DFT results

1. 3C-SiC [F-43m], Gd on C's site, charge +3, Gd relaxed off the site, no free-carrier scattering, 1e20 defects/cm³: PBEsol (partly with r2SCAN force constants) + T-matrix and Boltzmann transport (remark: the same calculation in r2SCAN missed its lab check on dopants that give free carriers; from a small supercell, whose images affect the defect strongly) mode-averaged phonon scattering rate at 2 THz due solely to defect-induced mass disorder 3.1 ns⁻¹, mode-averaged phonon scattering rate at 3 THz due solely to defect-induced mass disorder 36 ns⁻¹, mode-averaged phonon scattering rate at 4 THz due solely to defect-induced mass disorder 490 ns⁻¹, mode-averaged phonon scattering rate at 6 THz due solely to defect-induced mass disorder 140 ns⁻¹, mode-averaged phonon scattering rate at 8 THz due solely to defect-induced mass disorder 69 ns⁻¹, mode-averaged phonon scattering rate at 12 THz due solely to defect-induced mass disorder 92 ns⁻¹
2. wurtzite ZnO, Se-on-O substitution, N_defect = 1E+20 cm-3, zero defect charge: r2SCAN + T-matrix and Boltzmann transport (remark: this method missed its lab check; the longest shear waves are probably too slow) mode-averaged phonon scattering rate at 0.5 THz due solely to defect-induced mass disorder 0.012 ns⁻¹, mode-averaged phonon scattering rate at 1 THz due solely to defect-induced mass disorder 0.18 ns⁻¹
3. cubic C [Fd-3m, no. 227], substitutional vanadium, charge state -1, 2 unpaired electrons, free-carrier scattering neglected, defect concentration 1 × 10²⁰ cm⁻³: r2SCAN + T-matrix and Boltzmann transport (remark: this method missed its lab check on dopants that give free carriers; leaves out scattering by the defect's spin or reorientation) mode-averaged phonon scattering rate at 4 THz due solely to defect-induced mass disorder 0.55 ns⁻¹, mode-averaged phonon scattering rate at 6 THz due solely to defect-induced mass disorder 3.9 ns⁻¹, mode-averaged phonon scattering rate at 8 THz due solely to defect-induced mass disorder 22 ns⁻¹, mode-averaged phonon scattering rate at 12 THz due solely to defect-induced mass disorder 350 ns⁻¹, mode-averaged phonon scattering rate at 16 THz due solely to defect-induced mass disorder 99 ns⁻¹, mode-averaged phonon scattering rate at 24 THz due solely to defect-induced mass disorder 73 ns⁻¹